Relaxed structures from a DFT study of these cases:
- bis(tert-butylimido)bis(dimethylamido)molybdenum adsorbed on amorphous HfO2 with 6.7 OH per nm²
- the reaction O-H* + Mo(NtBu)2(NMe2)2 → O-Mo(NtBu)2(NMe2)* + HNMe2 (Mo(NtBu)2(NMe2)2 = bis(tert-butylimido)bis(dimethylamido)molybdenum) on amorphous HfO2 with 6.7 OH per nm²
- the reaction O-H* + Mo(NtBu)2(NMe2)2 → O-Mo(NtBu)(NHtBu)(NMe2)2* (Mo(NtBu)2(NMe2)2 = bis(tert-butylimido)bis(dimethylamido)molybdenum) on amorphous HfO2 with 6.7 OH per nm²

They can include metastable forms and reference structures, such as a clean host or a free molecule. Learned potentials proposed many of the starting structures, and made any amorphous part.

A slab (C12H58Hf56MoN4O126), relaxed in r2SCAN+rVV10 with the first 98 atoms held:
257
Lattice="15.2472 0 0 -0.319 15.6743 0 0 0 35" pbc="T T F"
H 7.604 2.005 6
H -0.179 9.842 6
O 8.225 2.324 6.655
O 0.442 10.161 6.655
H 1.45 0.731 7.021
H 4.524 0.804 7.006
H 8.914 8.568 7.021
H 11.988 8.641 7.006
O 8.821 7.727 7.479
O 1.038 15.564 7.479
O 3.826 1.022 7.627
O 11.291 8.86 7.627
H 10.919 1.131 7.691
H 3.136 8.968 7.691
O 7.547 5.319 7.87
O -0.236 13.156 7.87
O 5.129 7.232 8.066
O 12.593 15.069 8.066
Hf 7.816 3.453 8.209
H 10.625 4.383 8.22
Hf 0.032 11.29 8.209
H 2.842 12.22 8.22
O 5.897 3.012 8.3
O 10.089 3.586 8.312
O 13.361 10.85 8.3
O 2.306 11.423 8.312
O 10.721 0.922 8.61
Hf 7.031 7.106 8.558
O 2.938 8.759 8.61
Hf 14.495 14.944 8.558
O 2.511 3.734 8.75
O 9.975 11.571 8.75
O 11.856 6.194 8.916
Hf 10.344 7.409 8.914
O 4.073 14.031 8.916
Hf 2.561 15.247 8.914
Hf 4.123 2.649 8.981
H 1.353 7.215 8.958
Hf 11.587 10.486 8.981
H 8.817 15.052 8.958
O 14.827 1.235 9.287
O 7.044 9.072 9.287
O 0.89 6.638 9.578
O 8.354 14.475 9.578
O 14.596 4.25 9.751
Hf 4.214 7.455 9.782
O 6.813 12.088 9.751
Hf 11.678 15.292 9.782
O 8.764 6.704 9.932
O 0.981 14.541 9.932
Hf 10.463 2.474 10.042
Hf 2.68 10.312 10.042
O 3.262 1.059 10.13
O 8.433 2.797 10.117
Hf 1.417 4.688 10.109
O 10.726 8.896 10.13
O 0.65 10.634 10.117
Hf 8.881 12.526 10.109
Hf 13.088 5.505 10.356
O 3.423 5.713 10.39
O 6.07 6.754 10.431
Hf 5.305 13.342 10.356
O 10.887 13.55 10.39
O 13.534 14.591 10.431
O 11.571 4.074 10.567
O 3.788 11.911 10.567
O 12.37 1.489 10.836
Hf 14.381 2.308 10.78
O 4.586 9.326 10.836
Hf 6.598 10.145 10.78
O 4.514 3.097 10.872
O 11.978 10.934 10.872
O 10.217 0.44 10.973
O 13.995 7.212 10.951
O 2.434 8.277 10.973
O 6.212 15.049 10.951
O 1.076 2.909 11.216
O 8.54 10.746 11.216
O 6.831 4.718 11.661
Hf 7.788 6.702 11.7
Hf 0.68 7.495 11.69
O 14.295 12.555 11.661
Hf 0.005 14.54 11.7
Hf 8.144 15.332 11.69
Hf 4.758 4.939 11.828
Hf 12.222 12.776 11.828
Hf 2.804 2.056 11.92
Hf 10.268 9.893 11.92
O 0.854 5.526 11.956
O 8.318 13.363 11.956
O 11.955 6.266 12.061
O 4.172 14.104 12.061
O 10.081 2.694 12.168
Hf 8.046 3.218 12.179
O 13.575 4.257 12.203
O 2.298 10.531 12.168
Hf 0.263 11.055 12.179
O 5.792 12.094 12.203
O 1.761 0.34 12.344
O 14.611 0.879 12.255
O 9.211 8.185 12.342
O 6.823 8.714 12.255
O 14.74 9.186 12.329
O 7.297 1.351 12.351
O 3.045 4.096 12.589
Hf 11.305 4.39 12.633
O 9.195 5.193 12.561
O 10.511 11.921 12.596
Hf 3.512 12.234 12.645
O 1.415 13.033 12.554
Hf 11.37 0.883 12.748
Hf 3.589 8.731 12.747
O 4.589 6.87 12.795
Hf 13.144 7.802 12.767
O 12.061 14.703 12.804
Hf 5.337 15.592 12.812
O 4.321 1.368 13.126
O 11.69 9.091 13.162
O 9.65 0.051 13.455
O 12.137 2.617 13.491
O 1.843 7.914 13.468
O 4.366 10.464 13.477
Hf 14.963 4.732 13.602
O 14.546 6.729 13.605
Hf 7.179 12.59 13.584
O 6.837 14.6 13.592
O 7.348 6.663 13.733
O 14.818 14.494 13.729
O 5.155 4.573 13.927
O 12.628 12.382 13.91
Hf 0.573 0.93 13.984
Hf 8.038 8.771 13.988
O 2.192 2.271 14.184
O 9.657 10.112 14.235
O 7.161 10.614 14.226
O 0.113 11.411 14.247
O 14.929 2.765 14.266
O 7.872 3.579 14.258
O 10.689 4.774 14.541
O 2.913 12.583 14.547
Hf 3.084 4.224 14.573
Hf 10.569 12.029 14.579
O 1.386 5.272 14.804
Hf 8.726 5.502 14.763
Hf 5.471 6.699 14.753
O 4.027 8.389 14.838
O 8.872 13.107 14.841
Hf 1.002 13.359 14.766
Hf 12.955 14.52 14.751
O 11.782 0.542 14.87
H 15.003 7.147 14.924
O 4.387 14.901 14.877
H 7.239 15.261 14.933
O 13.426 9.238 15.02
Hf 3.684 1.023 15.079
Hf 13.131 2.322 15.141
O 13.412 4.497 15.085
O 9.448 7.589 15.079
Hf 5.361 10.187 15.13
O 5.696 12.368 15.089
O 1.64 15.434 15.061
O 5.957 1.401 15.178
Hf 11.137 8.86 15.158
O 12.255 7.092 15.268
O 14.238 0.586 15.394
Hf 6.169 3.425 15.394
Hf 2.2 7.296 15.379
O 6.464 8.437 15.385
Hf 13.675 11.269 15.37
Hf 9.642 15.041 15.352
O 3.736 5.95 15.622
O 11.233 13.748 15.613
O 4.088 3.033 15.816
O 0.126 7.4 15.844
O 11.586 10.857 15.825
O 7.644 15.456 15.834
O 6.817 5.384 15.875
O 14.291 13.213 15.865
Hf 4.197 13.273 16.035
Hf 11.885 5.303 16.064
H 8.34 11.069 16.552
O 9.786 5.323 16.721
O 4.236 11.034 16.662
O 2.091 13.293 16.714
O 12.044 3.146 16.755
Hf 13.745 8.176 16.798
Hf 6.307 0.424 17.017
O 2.311 8.492 16.974
H 3.478 10.497 16.952
O 4.123 0.757 17.107
H 11.295 2.646 17.103
O 10.209 0.116 17.247
O 11.672 8.699 17.248
O 14.135 10.297 17.179
O 6.659 2.575 17.295
H 9.419 5.848 17.438
H 7.161 12.81 17.384
H 1.759 13.911 17.373
H 1.533 8.563 17.547
C 8.18 10.615 17.534
O 5.358 14.182 17.483
H 3.956 1.596 17.552
O 13.01 6.254 17.601
H 11.622 9.6 17.591
H 7.174 10.184 17.561
H 8.889 9.791 17.661
H 10.05 12.61 17.704
H 10.712 15.557 17.684
H 14.63 10.476 17.982
H 8.463 15.639 18.027
H 7.027 3.004 18.069
O 7.854 0.048 18.367
N 7.395 12.745 18.372
H 13.292 5.979 18.474
O 14.869 8.258 18.49
C 8.335 11.654 18.647
H 4.674 11.912 18.722
C 9.77 12.185 18.67
H -0.063 7.477 18.949
H 10.48 11.389 18.911
H 3.514 15.03 19.174
N 5.679 0.341 19.394
H 9.862 12.971 19.422
Mo 6.545 14.169 19.426
H 3.294 12.758 19.453
H 3.701 1.055 19.639
C 4.249 12.254 19.663
C 4.286 0.136 19.78
H 5.66 2.381 19.936
H 6.969 10.593 19.945
H 7.256 1.592 20.005
C 7.982 11 19.983
C 6.193 1.452 20.191
H 8.677 10.186 20.201
H 10.126 15.017 20.221
H 4.021 11.372 20.275
N 5.183 13.109 20.363
H 9.504 0.809 20.488
H 8.024 11.723 20.796
N 7.585 14.394 20.787
H 3.884 15.542 20.842
C 9.642 15.627 20.984
H 6.038 1.285 21.266
H 10.72 0.306 21.685
H 9.731 12.96 21.65
C 8.584 14.81 21.737
C 4.917 13.135 21.784
H 3.888 13.458 21.993
H 5.029 12.127 22.209
H 5.6 13.812 22.29
H 7.826 0.906 22.395
C 9.225 13.579 22.39
C 8.253 0.001 22.823
H 8.469 12.973 22.893
H 9.96 13.902 23.13
H 7.147 15.126 23.341
H 9.01 0.287 23.556
